Calculations on oxygen interstitial close to the amorphous HfO$_{2}$/amorphous In$_{2}$O$_{3}$ interface (host a-HfO$_{2}$, depth from interface 1: 3.1 Å, bonded neighbors: 3 Hf at q = 0, 3 Hf at q = -2) with DFT-HSE06 (remark: one site in one model; one charge is only metastable; includes a wider rearrangement of the stack; the defect moves or rebonds away from this site; not converged with the cell's size; its depth differs with its charge; this method missed its lab check) yield a trap energy E$_{T}$ − E$_{V}$ for the 0/-1 transition, with respect to the a-In$_{2}$O$_{3}$ valence band of 2.28 eV, a separation between the amorphous In$_{2}$O$_{3}$ conduction-band edge and the 0/-1 trap level, E$_{C}$ − E$_{t}$ of -0.25 eV, a trap energy E$_{T}$ − E$_{V}$ for the 0/-1 transition, with respect to the a-HfO$_{2}$ valence band of 2.55 eV and a separation between the amorphous HfO$_{2}$ conduction-band edge and the 0/-1 trap level, E$_{C}$ − E$_{t}$ of 3.00 eV.